First-principles data

formula; case; functional; remark; result
CH₃CH₂CH₃ on the Sc/Si-terminated ScSi(010) surface (c < a < b setting); -; RPBE//rev-vdW-DF2; "the same calculation in rev-vdW-DF2 missed its lab check; the program warned about an electronic state"; "adsorption energy E_ads (negative = bound) 0.14 eV; formation energy relative to CH₄(g) and H₂(g) 1.74 eV"
CHF₃ adsorbed on 4H-SiC(0001) with monolayer OH termination of the top Si atoms; molecular adsorption, coverage 1.02 nm⁻²; RPBE-D3//r2SCAN+rVV10; "not checked against measurements; an idealized termination"; adsorption energy (negative if bound) -0.20 eV
CF₂ on an a-Al₂O₃ surface with an OH density of 7.2 nm⁻²; molecular adsorption, coverage 0.90 nm⁻²; RPA@PBEsol//r2SCAN+rVV10; "not checked against measurements; one small patch, and a learned potential made the glass; the surface is metastable, as it has a lower form; at best metastable, as a reacted form is lower in r2SCAN+rVV10; a bond of the surface opens"; adsorption energy (negative if bound) -0.88 eV
TMGa/Mo(110) (clean surface); molecular adsorption, coverage 0.89 nm⁻²; r2SCAN+rVV10; "this method missed its lab check; at best metastable, as a reacted form is lower in r2SCAN+rVV10"; adsorption energy (negative if bound) -1.99 eV
CO adsorbed on Ir(111), with a quarter layer of O in fcc hollows (2×2); coverage 0.98 per nm², intact; vdW-DF2; not checked against measurements; adsorption energy (negative if bound) -1.65 eV
CO on the Ni/Si-terminated NiSi(111) surface at an initial Si adatom coverage of 5.2 nm⁻²; in-plane cell area 1.16 nm²; rev-vdW-DF2; this method missed its lab check on clean surfaces; "adsorption energy E_ads (negative = bound) -0.95 eV; E_ads − E_ads(clean surface), positive if weaker 0.06 eV"
EtOH adsorbed on a free monolayer of MoS2; molecular adsorption, coverage 0.72 nm⁻²; RPBE-D3//r2SCAN+rVV10; not checked against measurements; adsorption energy (negative if bound) -0.30 eV
N2 adsorbed on W(110), with half a layer of O in threefold hollows (2×1); coverage 0.88 per nm², intact; vdW-DF2; not checked against measurements; adsorption energy (negative if bound) -0.09 eV
Hf(OiPr)4 adsorbed on TiN(111), with a full layer of O in the places of the next N; molecular adsorption, coverage 0.68 nm⁻²; r2SCAN+rVV10; "not checked against measurements; an idealized termination; counts from the monomer, though the vapour can be largely dimers; at best metastable, as a reacted form is lower in r2SCAN+rVV10; a bond of the surface opens"; adsorption energy (negative if bound) -2.08 eV
Si(OEt)4 adsorbed on bare α-quartz SiO2(0001), closed by siloxane bridges; coverage 0.70 per nm², intact; HSE06-D3//r2SCAN+rVV10; not checked against measurements; adsorption energy (negative if bound) -0.86 eV
WCl6 adsorbed on Ru(0001), with a full layer of H in fcc hollows; coverage 0.99 per nm², intact; rev-vdW-DF2; not checked against measurements; adsorption energy (negative if bound) -0.66 eV
CH₂CHCHCH₂/t-MoSi₂(112) (Si-terminated); -; r2SCAN+rVV10//rev-vdW-DF2; the same calculation in rev-vdW-DF2 missed its lab check; "adsorption energy E_ads (negative = bound) -2.48 eV; formation energy relative to CH₄(g) and H₂(g) 2.87 eV"
fluorine adatom on the silicon-terminated TaSi₂(101̄2) surface; -; optB88-vdW//rev-vdW-DF2; the same calculation in rev-vdW-DF2 missed its lab check; "adsorption energy E_ads (negative = bound) -5.09 eV; formation energy relative to HF(g) and H₂(g) -1.29 eV"
OCHNCO adsorbed on the Cu (111) facet; -; rev-vdW-DF2; this method missed its lab check; "adsorption energy E_ads (negative = bound) -0.87 eV; formation energy w.r.t. H₂O(g) + CH₄(g) + NH₃(g) + H₂(g) 4.26 eV"
GaMe3 adsorbed on Co(0001), with a full layer of H in fcc hollows; coverage 1.19 per nm², intact; rev-vdW-DF2; not checked against measurements; adsorption energy (negative if bound) -0.48 eV
GaCl3 adsorbed on fluorinated bixbyite In2O3(111), with 10.1 F per nm²; coverage 0.56 per nm², intact; RPBE-D3//r2SCAN+rVV10; "not checked against measurements; one of several forms of this termination; counts from the monomer, though the vapour can be largely dimers; a bond of the surface opens"; adsorption energy (negative if bound) -1.49 eV